DFT results

HSE06 run on Hf₂Ru₆C (Fm3̄m, cubic), nitrogen incorporated on the carbon sublattice (N_C), 1-in-4 replacement finished: DOS near E_F (about ±0.4 eV) = 0.542 states/eV per atom
WC run on Ta4Nb4AsP7 (Cm), Zr substituting for Ta (site 2 of 4), 1 in 8 finished: DOS near E_F (about ±0.4 eV) = 0.358 states/eV per atom